Crystal; Space group; Functional; Remark; Alloy formation enthalpy from the I41md parent compounds Ga2Se2Te and Ga2S2Te [meV per atom]
ordered Ga2Se0.5S1.5Te; Cm; HSE06; doubtful: it includes the strain energy of another functional's geometry; 0.787